Computed values

At the r²SCAN+rVV10 level, the reaction Ru(chd)(CO)3 → RuC9H8O3(NH2)* (in which the surface's Si-N bond parts, with what it took from the surface in brackets; Ru(chd)(CO)3 = tricarbonyl(1,3-cyclohexadiene)ruthenium) on non-crystalline Si3N4 with 4.3 surface NH2 and 4.3 surface NH per square nanometer (1.16 nm² of surface per supercell) (remark: this method missed its lab check on barriers; its edge-sharing tetrahedra may be unusually reactive; one patch of a glass that a learned potential made; the slab has a lower form) shows a barrier height measured from the adsorbed state of 1.73 eV and a ΔE‡ relative to the separated reactants of 0.93 eV.

According to ωB97M-V//r²SCAN+rVV10 with a CCSD(T) cluster correction, the etch step (*Si)SiH2F + HCl(g) → *SiH + SiH2ClF(g) (HCl breaking the last Si-Si back bond) on Si(111), with one H on each top Si atom (1.15 nm² cell) (remark: r2SCAN+rVV10 missed its lab check on barriers) has a barrier height measured from the adsorbed state of 1.54 eV, a saddle-point energy relative to the separated reactants of 1.32 eV and a backward barrier from the adsorbed product state of 2.32 eV.

According to HSE06-D3(BJ)//r²SCAN+rVV10, the etch step (*Ge)2(*GeH)SiH + HF(g) → (*Ge)2SiHF + *GeH2 (HF breaking the Si-Ge dimer bond) on Si0.5Ge0.5(100)-(2×1), with one H on each dimer atom (at a site where one Si atom starts bonded to H at 1.49, Ge at 2.38, Ge at 2.39, Ge at 2.44 Å, 1.22 nm² cell) (remark: r2SCAN+rVV10 missed its lab check on barriers; one random arrangement of the alloy) has a barrier height measured from the adsorbed state of 1.54 eV, a saddle-point energy relative to the separated reactants of 1.36 eV, a barrier height for the reverse reaction of 2.35 eV and an effective barrier, defined as the largest rise from any state to a later state of 1.54 eV.

At the optB88-vdW//r²SCAN+rVV10 level, the reaction MoOCl4 → MoOCl3* + Cl* at a full inhibitor layer of butylphosphonic acid (bound by BuPO3H2 → PC4H10O3* + ½ H2; 5.4 per nm²), less one molecule per cell, on bare W(110) surface (1.48 nm² of surface per supercell) (remark: not checked against measurements; the adsorbed precursor is ionized, so this holds only at about one per cell; the inhibitors move aside, over an unknown barrier; the reference layer relaxed to a lower form) shows a barrier height measured from the adsorbed state of 1.23 eV.

According to HSE06-D3(BJ)//r²SCAN+rVV10, the reaction O-AlMeCl* + NH3 → O-AlCl(NH2)* + CH4 (co-reactant's ligand exchange; following O-H* + AlMe2Cl → O-AlMeCl* + CH4; the grafted Al is bonded to one O and one OH of the surface) on SiO2(101) surface (α-cristobalite) bearing 4.9 OH/nm² as single silanols (slab model with a 1.63 nm² lateral cell) (remark: r2SCAN+rVV10 missed its lab check on barriers; the saddle covers only part of the step) has a ΔE‡ (from the adsorbed state) of 1.37 eV, a ΔETS with reactants at infinite separation as reference of 0.08 eV and a backward barrier from the adsorbed products of 1.10 eV.

At the rev-vdW-DF2//r²SCAN+rVV10 level, the reaction O-H* + MoO2Br2 → O-MoOBr2(OH)* on amorphous HfO2 with 6.7 OH per nm² (1.19 nm² cell) (remark: r2SCAN+rVV10 missed its lab check on barriers; one patch of a glass that a learned potential made) shows a barrier height measured from the adsorbed state of 0.41 eV and a ΔE‡ relative to the separated reactants of -1.15 eV.

At the RPBE//r²SCAN+rVV10 level, the reaction OH* + aniline → NHPh* + H2O on O-covered TiN(111) (1 ML O in the sites the next N layer would occupy), 1/3 of the O carrying H (0.93 nm² of surface per supercell) (remark: r2SCAN+rVV10 missed its lab check on barriers) shows a barrier height measured from the adsorbed state of 3.52 eV and a ΔE‡ relative to the separated reactants of 3.49 eV.

According to optB88-vdW//r²SCAN+rVV10, the reaction O-H* + Ru(EtCp)2 → O-Ru(EtCp)* + EtCpH (Ru(EtCp)2 = bis(ethylcyclopentadienyl)ruthenium) at a full inhibitor layer of aniline (bound by aniline + OH* → C6H6N* + H2O; 4.5 per nm²), less one molecule per cell, on a-Al2O3 with a surface OH coverage of 7.2 per nm² (1.11 nm² of surface per supercell) (remark: not checked against measurements; a surface atom is drawn up, over an unknown barrier; crowded by its periodic images; from a constrained structure, not a true saddle; one patch of a glass that a learned potential made; the slab has a lower form) has a barrier height measured from the adsorbed state of 4.43 eV.

At the ωB97M-V//r²SCAN+rVV10 level, the reaction Si-H* + SiMe3(NMe2) → Si-SiMe3* + HNMe2 (ligand exchange on a hydrogen-ended surface) on 4H-SiC(0001), with one H on each top Si atom (slab model with a 0.98 nm² lateral cell) (remark: not checked against measurements; on the hexagonally stacked one of this polytype's two terraces) shows a ΔE‡ (from the adsorbed state) of 2.89 eV, a ΔETS with reactants at infinite separation as reference of 2.36 eV, a backward barrier from the adsorbed products of 1.93 eV and a ΔE‡_overall, largest rise from any state to a subsequent one, desorption step included of 2.89 eV.